bare Ru(0001), surface Ru atom (bonded to H and 9 Ru; level with the adsorbate-free surface's top heavy atom; one of 4 alike) beside the adsorbed product of the step Ru(dmbd)(CO)3 → C9H9O3Ru* + H* (Ru(dmbd)(CO)3 dissociates at a C-H bond of one of the diene's methyls; dmbd = 2,3-dimethylbutadiene), coverage 0.99 per nm² by RPBE ΔSCF on r2SCAN+rVV10 geometries (remark: its lab check passed, but had no case like this; the product may have lower forms) => binding energy Eb of the ruthenium 3d5/2 level with respect to the Fermi energy after calibration to one experimental line 279.65 eV, Ru 3d5/2 CLS relative to the substrate component -0.35 eV
pristine RuAl(110), surface Ru atom (bonded to 6 Al and 4 Ru, and to C of the adsorbate; 0.1 Å above the adsorbate-free surface's top heavy atom; one of 2 alike) beside intact adsorbed CH2, adsorption density 1.00 nm⁻² by PBEsol ΔSCF on r2SCAN+rVV10 geometries (remark: its lab check passed, but had no case like this; its calibration, in a metal, may not carry over) => binding energy Eb of the ruthenium 3d5/2 level with respect to the Fermi energy after calibration to one experimental line 278.95 eV